With r2SCAN meta-GGA, we obtain for Mg₃PbBaF₁₀ (C2/m) a total magnetic moment per atom of 0.0 μB/atom. Calculations on SnBaS₃ (Pnma) with HSE06+D3 yield a total magnetic moment per atom of 0.0 μB/atom. Calculations on akimotoite (MgSiO₃) with r2SCAN meta-GGA yield a total magnetic moment per atom of 0.0 μB/atom. Calculations on NF₃·HF (Cm) with r²SCAN+rVV10 yield a total magnetic moment per atom of 0.0 μB/atom. Calculations on Ba3La2Ge2Se4 (R-3m) with r²SCAN+rVV10 yield a total magnetic moment per atom of 0.0 μB/atom. With r²SCAN+U, we obtain for UCuBa₂O₆ (I4/m) a total magnetic moment per atom of 0.0 μB/atom. With r²SCAN+rVV10, we obtain for SnZr₂MgSe₆ (R3) a total magnetic moment per atom of 0.0 μB/atom. Calculations on MnLiF₃ (Pc) with r²SCAN+U yield a total magnetic moment per atom of 0.0 μB/atom.